DFT results

amorphous GeSe2, reaction Se-Se + HBr → Se-Br + H-Se of one molecule with one Se-Se bond, at one 2.36 Å bond picked as typical, with the attacked Se bonded to 1 Ge and 1 Se, and the leaving Se to 1 Se and 1 Ge at an angle of 101° to the bond | r²SCAN+rVV10 (remark: a learned potential made the glass; other bonds change too) | zero-point correction to ETS, with the free gas and the empty glass as reference 0.02 eV
amorphous SiO_x (x = 1.5) in a supercell of composition Si44O66, reaction Si-Si + HCl → Si-Cl + H-Si of one molecule with one Si-Si bond, one typical site, d(Si–Si) = 2.31 Å, attacked Si bound to 1 O + 3 Si, leaving Si to 3 O + 1 Si, ∠(attacked–leaving–neighbor) = 105°, 111°, 116° | r²SCAN+rVV10 (remark: the glass is a bond-switching model; other bonds change too) | zero-point correction to ETS, with the free gas and the empty glass as reference 0.00 eV
β-Si3N4(0001) with 6.0 × 10^14 cm⁻² NH2 and 6.0 × 10^14 cm⁻² NH, etch step (*N)2(*NH)Si(NH2) + HF(g) + MeOH(g) → (*N)2(*NH)SiF + CH3OH(g) + NH3(g) (HF replacing NH2, with MeOH as the proton's relay), 1.50 nm² slab cell | r²SCAN+rVV10 | ΔZPE‡ (separated reactants → TS) 0.21 eV | zero-point contribution to the reaction energy with reactants and products both at infinite separation 0.03 eV
hydroxylated monoclinic HfO2(-111), with 2.3 terminal OH, 2.3 bridging OH and 2.3 H2O per nm², reaction O-H* + Hf(NEtMe)4 → O-Hf(NEtMe)3* + HNEtMe (first ligand exchange), 1.31 nm² cell | r²SCAN+rVV10 | zero-point vibrational energy (ZPVE) correction to the transition state energy with respect to the isolated reactants -0.05 eV